Computed values

- WMoS3Se (Pmc21), two-dimensional (2D) nanosheet, thickness of 3 layers: HSE06+D3 mean nearest-neighbor separation 2.403 Å, geometric thickness (center to center of the outermost atoms) 16.04 Å, average layer-to-layer distance 6.390 Å
- CrRu2(001) (C2/m), 6.0 Å thick: GGA-PBEsol mean nearest-neighbor separation 2.503 Å, z_max − z_min of the slab's atomic positions 4.315 Å, minimum distance between any two atoms 2.484 Å
- RbNa4I5(100) (C2/m), 13.4 Å thick: HSE mean nearest-neighbor separation 3.190 Å, z_max − z_min of the slab's atomic positions 12.52 Å, minimum distance between any two atoms 3.090 Å
- Mo2Ru3Ni (P-6m2), (11-20) surface, 4.1 Å film: GGA-PBEsol mean nearest-neighbor separation 2.474 Å, z_max − z_min of the slab's atomic positions 2.601 Å, minimum distance between any two atoms 2.191 Å
- Ti2FeAl3(10-10) (P63/mmc), 4.4 Å thick: GGA-PBEsol mean nearest-neighbor separation 2.467 Å, z_max − z_min of the slab's atomic positions 2.919 Å, minimum distance between any two atoms 2.444 Å
- Zr2WVC4, (11-20)-cut slab, approx. thickness 8 Å, Nb instead of the outermost Zr: GGA-PBEsol mean nearest-neighbor separation 2.049 Å, geometric thickness (center to center of the outermost atoms) 6.527 Å
- KInTe2(100) (I4/mcm), 17.1 Å thick: HSE mean nearest-neighbor separation 3.030 Å, z_max − z_min of the slab's atomic positions 16.25 Å, minimum distance between any two atoms 2.809 Å
- RuB, (11-20)-cut slab, approx. thickness 7 Å, Co instead of the outermost Ru: GGA-PBEsol mean nearest-neighbor separation 1.970 Å, geometric thickness (center to center of the outermost atoms) 5.349 Å, nearest-neighbour distance from a substitution site to the rest of the slab 1.914 Å
- Ba2Cu2HfS5 (C2/m), (010) surface, 5.8 Å film: r²SCAN mean nearest-neighbor separation 2.446 Å, z_max − z_min of the slab's atomic positions 4.538 Å, minimum distance between any two atoms 2.190 Å
- cubic BaF2 (Fm-3m), (110) surface, 4.3 Å film: HSE mean nearest-neighbor separation 2.523 Å, z_max − z_min of the slab's atomic positions 2.115 Å, minimum distance between any two atoms 2.523 Å
- AuGaTe3(010) (P-1), 12.8 Å thick: GGA-PBEsol mean nearest-neighbor separation 2.622 Å, z_max − z_min of the slab's atomic positions 12.00 Å, minimum distance between any two atoms 2.572 Å
- MgLa2Zn(110) (Fm-3m), 13.4 Å thick: r²SCAN mean nearest-neighbor separation 3.227 Å, z_max − z_min of the slab's atomic positions 11.33 Å, minimum distance between any two atoms 3.113 Å